First-principles data

## the Σ73 (830)[001] symmetric tilt grain boundary in fcc Rh
r2SCAN results
d_min(Rh-Rh): 2.33 Å